DFT results

With DFT (r2SCAN), we obtain for HfTi₂TaO₈ (Pm, No. 6) (using the HfTi₂VO₈ cell parameters) a net magnetic moment of 0.1 μB/atom.

With DFT-PBE, we obtain for Ir2PdNiGe4 (Pm) a calculated band gap of 0.0 eV.

With DFT-PBE, we obtain for Sr₂Ti₂Sb₂OF₂ (I4/mmm, No. 139) ((001) in-plane biaxial strain of +0.5%) a volume of 20 Å³/atom.

Calculations on Ga₂LuAlO₆ (R3, No. 146) with DFT-PBE yield an elastic constant C13 of 93.86 GPa, an elastic constant C33 of 251.3 GPa, an elastic constant C44 of 73.11 GPa, a Poisson's ratio (Hill average) of 0.304, a longitudinal speed of sound in a polycrystal of 6.353 km/s and a transverse speed of sound in a polycrystal of 3.372 km/s.

Calculations on LuCoGa5 (P4/mmm) (-1% uniaxial strain along [001]) with DFT-PBE yield a lattice constant a of 4.208 Å, a lattice constant c of 6.684 Å, a density of 8.171 g/cm³, a mean distance to the nearest neighbour of 2.602 Å, a shortest distance from Co to its first shell of neighbours of 2.466 Å and a longest distance from Co to its first shell of neighbours of 2.466 Å. As measured, unstrained LuCoGa5 (HoCoGa5 type, P4/mmm) has a = 4.146, c = 6.708 Å.

Calculations on Li₂NaAs (Fm3̄m, No. 225) with PET-OMAD-S+D3(BJ) (machine-learned potential) yield a lowest optical phonon at the zone centre (negative if imaginary) of 177.9 cm⁻¹.

Calculations on chalcopyrite CuGaTe₂ ((001) in-plane biaxial strain of -0.8%) with DFT-PBE yield a volume of 28 Å³/atom.

With PET-OMAD-S (machine-learned potential), we obtain for In4BP5 (Cm) (-2% biaxial strain in the (001) plane) an energy relative to the unstrained cell of 6.707 meV/atom and a mean in-plane stress, positive in tension of -2.518 GPa.

With DFT-PBEsol, we obtain for K₃Ca₂SbO₆ (Fddd, No. 70) (uniaxial [010] strain of -3.6%) a volume of 15 Å³/atom.

Calculations on CaI₂ (Pnnm, No. 58) with DFT-PBEsol yield a calculated smallest direct gap of 3.334 eV.

With PET-OMAD-S (machine-learned potential), we obtain for PdAuSn₈ (C222, No. 21) ((100) in-plane biaxial strain of +3%) an energy relative to the unstrained cell of 11.55 meV/atom and a mean in-plane stress, positive in tension of 2.379 GPa.

Calculations on Al₄PAs₃ (Amm2, No. 38) with PET-MAD-S 1.6 (machine-learned potential) yield a bulk modulus of 70 GPa.

With SevenNet-0 (machine-learned potential), we obtain for YPb₃ (Pm3̄m, No. 221) a longitudinal speed of sound in a polycrystal of 2.433 km/s, a transverse speed of sound in a polycrystal of 0.868 km/s and an elastic Debye temperature of 95.23 K.

With SevenNet-0 (machine-learned potential), we obtain for Y2CuS4 (I4/mmm) (remark: without LO-TO splitting) a highest zone-center phonon frequency of 443 cm-1.

With DFT-PBEsol, we obtain for rock-salt CdS (Fm-3m) an elastic Debye temperature of 309.4 K. Measurements on CdS (P63mc) find a Debye temperature of 215 K (from elastic constants, low-temperature limit, T = 0).

Calculations on Ga₃Al₃P₄As₂ (Pmm2, No. 25) (uniaxial [010] strain of +1%) with DFT-PBEsol yield an energy relative to the unstrained cell of 0.783 meV/atom and a uniaxial stress, positive in tension of 1.178 GPa.

Calculations on K2TiCl4Br2 (Imm2) with DFT-PBEsol yield a formation energy of -1.8 eV/atom.

With MACE-MPA-0+D3(BJ) (machine-learned potential), we obtain for Ba₂ZrTiO₆ (P4mm, No. 99) ((001) in-plane biaxial strain of -2.4%) an energy relative to the unstrained cell of 14.92 meV/atom and a mean in-plane stress, positive in tension of -6.356 GPa.

Calculations on AlGa4BN6 (P3m1) with MACE-MPA-0 (machine-learned potential) yield a formation energy of -0.6 eV/atom.

With optB88-vdW, we obtain for GeSi₉ (Cm, No. 8) (remark: doubtful: it includes the strain energy of another functional's geometry) a formation energy of 0.0 eV/atom.

Calculations on PdAu (R3̄m, No. 166) ((101̄0) biaxial strain, ε∥ = +3.6%, ε⊥ = 0) with revPBE yield a mean Fermi velocity of 5.029 10⁵ m/s.

With HSE06@PBE, we obtain for AsAlO₃ (R3m, No. 160) a calculated smallest direct gap of 5.769 eV.

With WC, we obtain for R-phase BiFeO₃ ((0001) in-plane biaxial strain of +2.4%) a net magnetic moment of 0.0 μB/atom. Experimentally, BiFeO3 (perovskite) has a saturation moment per atom of 0.01 μB (in a saturating field, 5 K, weak ferromagnetism of canted antiferromagnet, epitaxial film, SQUID magnetometry).

With PBE+D3(BJ), we obtain for TiMoSe₄ (P6̄m2, No. 187) (uniaxial [0001] strain of -1%) a volume of 20 Å³/atom.

With DFT-PBEsol, we obtain for ZrTaTi₂Si₄ (Cmmm, No. 65) ((001) in-plane biaxial strain of -1.5%) a longest distance from Ta to its first shell of neighbours of 2.848 Å and a strain normal to the (001) plane of 1.770 %.

With PBE+D3(BJ), we obtain for CaNTe₃ (R3̄, No. 148) a lattice constant a of 6.731 Å, a lattice constant c of 21.20 Å, a density of 5.232 g/cm³ and a mean distance to the nearest neighbour of 2.287 Å.

With SevenNet-l3i5+D3(BJ) (machine-learned potential), we obtain for cubic SrTiO3 (Pm-3m) (+1% biaxial strain in the (001) plane) an energy relative to the unstrained cell of 2.597 meV/atom and a mean in-plane stress, positive in tension of 3.397 GPa.

Calculations on GdAg3P3 (Cmcm) with PBE+U yield a net magnetic moment of 0.0 μB/atom.

With DFT-PBEsol, we obtain for PbCdTe₂ (P4/mmm, No. 123) an energy relative to the R-3m order of 30.40 meV/atom.

With DFT-PBE, we obtain for KBiZr₂O₆ (Pmm2, No. 25) (uniaxial [010] strain of +2.4%) (remark: doubtful) a mean electron effective mass of 1.33 m_e.

With EAM (force field), we obtain for L12 Fe₃Pt (Pm3̄m, No. 221) ((001) in-plane biaxial strain of +1%) (remark: without LO-TO splitting) a highest zone-center phonon frequency of 267 cm-1.

With DFT-PBE, we obtain for WTiO₄ (I4̄m2, No. 119) ((001) in-plane biaxial strain of +1%) a lowest optical phonon at the zone centre (negative if imaginary) of 94.99 cm⁻¹.